Computed values

Sr2Zn3F10 (space group C2/m); r2SCAN meta-GGA; calculated band-gap energy: 5.1 eV
orthorhombic CaNbO3; HSE06 hybrid DFT; calculated band-gap energy: 0.0 eV
tetragonal CaF6K2Mg (space group No. 123); r2SCAN meta-GGA; calculated band-gap energy: 7.4 eV
rhombohedral F12In3KTl2 (space group No. 166); HSE06 hybrid DFT; calculated band-gap energy: 5.1 eV
monoclinic NaO8S2Sb (space group No. 12); r2SCAN meta-GGA; calculated band-gap energy: 3.9 eV
monoclinic Cl8Fe2Pb (space group No. 12); HSE06 hybrid DFT; calculated band-gap energy: 3.3 eV
trigonal CrIrO6Sr (space group No. 149); r2SCAN meta-GGA; calculated band-gap energy: 0.3 eV
HfVN (space group P4/nmm); r2SCAN meta-GGA; calculated band-gap energy: 0.0 eV
tetragonal AlGaNbZn (space group No. 119); r2SCAN meta-GGA; calculated band-gap energy: 0.0 eV
monoclinic Pd6SbSr2 (space group No. 12); r2SCAN meta-GGA; calculated band-gap energy: 0.0 eV
rhombohedral Cd3Cs2F12Zn (space group No. 166); HSE06 hybrid DFT; calculated band-gap energy: 0.0 eV
trigonal As2HoO8Rb3 (space group No. 164); HSE06 hybrid DFT (remark: 4f levels left out); calculated band-gap energy: 5.7 eV